1. ZrIrAl [P-62m]: r2SCAN density 9.905 g/cm3, mean nearest-neighbour distance 2.659 Å, a 7.021 Å, unit-cell parameter c 3.657 Å, ⟨d⟩ from the Al site to its 4 NNs 2.608 Å